At the transition-state theory with Eckart tunneling on PBE0-D3(BJ)//ωB97X-D3(BJ) level, the homogeneous gas-phase protolytic reaction between RhF6 and H2O2 producing Rh(OOH)F5 and HF (remark: the same calculation in ωB97M-V missed its lab check on rates; in ωB97M-V at 300 °C it's limited by collisions, so only an upper bound; part of the path wasn't followed, so the barrier may be higher; needs a change of spin, so may be far slower; overstated, as the saddle lies below the reactants) shows a log10 k_inf (quartet channel, T = 100 °C, k_inf in cm3 molecule-1 s-1) of -9.4, a log10 k_inf (quartet channel, T = 200 °C, k_inf in cm3 molecule-1 s-1) of -9.3, a log10 k_inf (quartet channel, T = 300 °C, k_inf in cm3 molecule-1 s-1) of -9.3 and a log10 k_inf (quartet channel, T = 400 °C, k_inf in cm3 molecule-1 s-1) of -9.3.

According to transition-state theory with Eckart tunneling on ωB97M-V//ωB97X-D3(BJ), the protonolysis reaction WCl6 + (CH3)3CNH2 → W((CH3)3CNH)Cl5 + HCl in the gas phase (remark: this method missed its lab check on rates) has a base-10 logarithm of the limiting high-pressure rate constant k∞ in cm³ molecule⁻¹ s⁻¹ at 100 °C of -27.0, a base-10 logarithm of the limiting high-pressure rate constant k∞ in cm³ molecule⁻¹ s⁻¹ at 200 °C of -24.5, a base-10 logarithm of the limiting high-pressure rate constant k∞ in cm³ molecule⁻¹ s⁻¹ at 300 °C of -22.9 and a base-10 logarithm of the limiting high-pressure rate constant k∞ in cm³ molecule⁻¹ s⁻¹ at 400 °C of -21.7.

At the transition-state theory with Eckart tunneling on PW6B95-D3(BJ)//ωB97X-D3(BJ) level, the gas-phase reaction CoCp(CO)2 + Si(OCH3)(OSiH3)3 → Co(CH3O)(CO)2 + Si(OSiH3)3(cyclo[CHCHCHCHCH]) (second reactant: a molecular model of a methoxy group; surface modeled: silica) (remark: not checked against measurements; a lower saddle may exist; needs a change of spin, so may be far slower; another path, which needs no crossing of spins, may set the rate) shows a log10 of the triplet-channel high-pressure limiting rate coefficient in cm³ molecule⁻¹ s⁻¹ at 100 °C of -39.9, a log10 of the triplet-channel high-pressure limiting rate coefficient in cm³ molecule⁻¹ s⁻¹ at 200 °C of -34.6, a log10 of the triplet-channel high-pressure limiting rate coefficient in cm³ molecule⁻¹ s⁻¹ at 300 °C of -31.4 and a log10 of the triplet-channel high-pressure limiting rate coefficient in cm³ molecule⁻¹ s⁻¹ at 400 °C of -29.1.

At the transition-state theory with Eckart tunneling on PW6B95-D3(BJ)//ωB97X-D3(BJ) level, the gas-phase addition Mo((CH3)3CN)2Cl2 + BH3 → MoH(BH2NC(CH3)3)((CH3)3CN)Cl2 (remark: not checked against measurements; in ωB97M-V at 300 °C it's limited by collisions, so only an upper bound; overstated, as the saddle lies below the reactants; may be far slower at low pressure) shows a base-10 logarithm of the limiting high-pressure rate constant k∞ in cm³ molecule⁻¹ s⁻¹ at 100 °C of -9.2, a base-10 logarithm of the limiting high-pressure rate constant k∞ in cm³ molecule⁻¹ s⁻¹ at 200 °C of -9.2, a base-10 logarithm of the limiting high-pressure rate constant k∞ in cm³ molecule⁻¹ s⁻¹ at 300 °C of -9.1 and a base-10 logarithm of the limiting high-pressure rate constant k∞ in cm³ molecule⁻¹ s⁻¹ at 400 °C of -9.1.

At the transition-state theory with Eckart tunneling on PBE0-D3(BJ)//ωB97X-D3(BJ) level, the gas-phase ligand exchange Ru(Me-amd)2(CO)2 + SiH(CH3)3 → RuH(Me-amd)(CO)2 + Si(CH3)3(N(C(CH3)(NCH3))(CH3)) (Me-amd: N,N'-dimethylacetamidinate) (remark: not checked against measurements; part of the path wasn't followed, so the barrier may be higher) shows a base-10 logarithm of the limiting high-pressure rate constant k∞ in cm³ molecule⁻¹ s⁻¹ at 100 °C of -30.3, a base-10 logarithm of the limiting high-pressure rate constant k∞ in cm³ molecule⁻¹ s⁻¹ at 200 °C of -27.6, a base-10 logarithm of the limiting high-pressure rate constant k∞ in cm³ molecule⁻¹ s⁻¹ at 300 °C of -25.7 and a base-10 logarithm of the limiting high-pressure rate constant k∞ in cm³ molecule⁻¹ s⁻¹ at 400 °C of -24.4.

At the transition-state theory with Eckart tunneling on PW6B95-D3(BJ)//ωB97X-D3(BJ) level, the gas-phase insertion pathway from SiH2I2 + GeH2 to GeH3SiHI2 (remark: the same calculation in ωB97M-V missed its lab check on rates; part of the path wasn't followed, so the barrier may be higher; overstated, as the saddle lies below the reactants; may be far slower at low pressure) shows a base-10 logarithm of the limiting high-pressure rate constant k∞ in cm³ molecule⁻¹ s⁻¹ at 100 °C of -9.9, a base-10 logarithm of the limiting high-pressure rate constant k∞ in cm³ molecule⁻¹ s⁻¹ at 200 °C of -10.4, a base-10 logarithm of the limiting high-pressure rate constant k∞ in cm³ molecule⁻¹ s⁻¹ at 300 °C of -10.9 and a base-10 logarithm of the limiting high-pressure rate constant k∞ in cm³ molecule⁻¹ s⁻¹ at 400 °C of -11.3.

According to transition-state theory with Eckart tunneling on r²SCAN-D4//ωB97X-D3(BJ), the gas-phase ligand exchange ZrHF3 + SiH4 → ZrH2F2 + SiH3F (remark: not checked against measurements) has a base-10 logarithm of the limiting high-pressure rate constant k∞ in cm³ molecule⁻¹ s⁻¹ at 100 °C of -26.5, a base-10 logarithm of the limiting high-pressure rate constant k∞ in cm³ molecule⁻¹ s⁻¹ at 200 °C of -23.7, a base-10 logarithm of the limiting high-pressure rate constant k∞ in cm³ molecule⁻¹ s⁻¹ at 300 °C of -21.9 and a base-10 logarithm of the limiting high-pressure rate constant k∞ in cm³ molecule⁻¹ s⁻¹ at 400 °C of -20.5.

According to transition-state theory with Eckart tunneling on PBE0-D3(BJ)//ωB97X-D3(BJ), the homogeneous gas-phase protolytic reaction between GaF3 and PH3 producing Ga(PH2)F2 and HF (remark: the same calculation in ωB97M-V missed its lab check on rates) has a base-10 logarithm of the limiting high-pressure rate constant k∞ in cm³ molecule⁻¹ s⁻¹ at 100 °C of -16.2, a base-10 logarithm of the limiting high-pressure rate constant k∞ in cm³ molecule⁻¹ s⁻¹ at 200 °C of -15.6, a base-10 logarithm of the limiting high-pressure rate constant k∞ in cm³ molecule⁻¹ s⁻¹ at 300 °C of -15.1 and a base-10 logarithm of the limiting high-pressure rate constant k∞ in cm³ molecule⁻¹ s⁻¹ at 400 °C of -14.7.

At the transition-state theory with Eckart tunneling on ωB97M-V//ωB97X-D3(BJ) level, the gas-phase formation of RuH(O)F3 and Al(CH3)2F from RuOF4 and AlH(CH3)2 via ligand exchange (remark: not checked against measurements; a far lower saddle may exist; overstated, as the saddle lies below the reactants) shows a base-10 logarithm of the limiting high-pressure rate constant k∞ in cm³ molecule⁻¹ s⁻¹ at 100 °C of -10.4, a base-10 logarithm of the limiting high-pressure rate constant k∞ in cm³ molecule⁻¹ s⁻¹ at 200 °C of -11.3, a base-10 logarithm of the limiting high-pressure rate constant k∞ in cm³ molecule⁻¹ s⁻¹ at 300 °C of -11.8 and a base-10 logarithm of the limiting high-pressure rate constant k∞ in cm³ molecule⁻¹ s⁻¹ at 400 °C of -12.1.

At the transition-state theory with Eckart tunneling on ωB97M-V//ωB97X-D3(BJ) level, Ir(acac)(CO)2 + PH3 → IrH(acac)(PH2)(CO)2 (gas-phase oxidative addition) (acac: acetylacetonate) (remark: this method missed its lab check on rates; may be far slower at low pressure) shows a base-10 logarithm of the limiting high-pressure rate constant k∞ in cm³ molecule⁻¹ s⁻¹ at 100 °C of -25.7, a base-10 logarithm of the limiting high-pressure rate constant k∞ in cm³ molecule⁻¹ s⁻¹ at 200 °C of -23.1, a base-10 logarithm of the limiting high-pressure rate constant k∞ in cm³ molecule⁻¹ s⁻¹ at 300 °C of -21.3 and a base-10 logarithm of the limiting high-pressure rate constant k∞ in cm³ molecule⁻¹ s⁻¹ at 400 °C of -20.1.

At the transition-state theory with Eckart tunneling on ωB97M-V//ωB97X-D3(BJ) level, the protonolysis reaction ZrCl4 + (CH3)3CNH2 → Zr((CH3)3CNH)Cl3 + HCl in the gas phase (remark: this method missed its lab check on rates) shows a base-10 logarithm of the limiting high-pressure rate constant k∞ in cm³ molecule⁻¹ s⁻¹ at 100 °C of -21.3, a base-10 logarithm of the limiting high-pressure rate constant k∞ in cm³ molecule⁻¹ s⁻¹ at 200 °C of -19.7, a base-10 logarithm of the limiting high-pressure rate constant k∞ in cm³ molecule⁻¹ s⁻¹ at 300 °C of -18.7 and a base-10 logarithm of the limiting high-pressure rate constant k∞ in cm³ molecule⁻¹ s⁻¹ at 400 °C of -18.0.

At the transition-state theory with Eckart tunneling on PBE0-D3(BJ)//ωB97X-D3(BJ) level, the gas-phase abstraction Ti(N(CH3)2)3Cp + CH3 → Ti(CH3NCH2)(N(CH3)2)2Cp + CH4 (remark: not checked against measurements) shows a base-10 logarithm of the limiting high-pressure rate constant k∞ in cm³ molecule⁻¹ s⁻¹ at 100 °C of -15.3, a base-10 logarithm of the limiting high-pressure rate constant k∞ in cm³ molecule⁻¹ s⁻¹ at 200 °C of -15.0, a base-10 logarithm of the limiting high-pressure rate constant k∞ in cm³ molecule⁻¹ s⁻¹ at 300 °C of -14.7 and a base-10 logarithm of the limiting high-pressure rate constant k∞ in cm³ molecule⁻¹ s⁻¹ at 400 °C of -14.5.